Calculated properties

1. gaseous FeCpMe(CO)2, name: dicarbonyl(cyclopentadienyl)(methyl)iron: ωB97M-V//ωB97X-D3(BJ) Fe 3d AO contribution to the excess-electron MO (optimized anion) 55 %, C 2p AO contribution to the excess-electron MO (optimized anion) 25 %, C 2s AO contribution to the excess-electron MO (optimized anion) 11 %, O 2p AO contribution to the excess-electron MO (optimized anion) 5 %, share of the attached electron's orbital in the relaxed anion not accounted for by the isolated atoms' occupied shells 4 %, root-mean-square radius of the excess electron's orbital at the optimized anion geometry 1.7 angstrom